Calculated properties

With HSE06, we obtain for Hg substituting for Al in VNi2Al (Fm-3m) (1 in 8) (remark: doubtful: it includes the strain energy of another functional's geometry) a substitutional energy of 2.0 eV.
With r²SCAN+rVV10, we obtain for O_i^{0} in Sc2GeSb2Te7 (P-3m1) (supercell of 36 atoms) a calculated max. energy gap near E_F of 0.344 eV and a calculated electronic gap between occupied and empty levels of 0.344 eV.